DFT results

At the r²SCAN level, PtPdSi2 (Pm) shows a mean Pd-site bond distance (CN = 10) of 2.672 Å.
At the PBEsol level, ordered PdGe0.25Si0.75 (Pm, monoclinic) shows a mean Pd-site bond distance (CN = 10) of 2.667 Å.
At the PBEsol level, IrPdNi2Si4 (Pm, monoclinic) shows a mean Pd-site bond distance (CN = 10) of 2.612 Å.
At the PBEsol level, ordered PdGe0.5Si0.5 (P21/m, monoclinic) shows a mean Pd-site bond distance (CN = 10) of 2.690 Å.